First-principles data

Crystal, Symmetry, Functional, Calculated electronic band gap [eV]
orthorhombic BiCO3F, No. 43, HSE, 6.0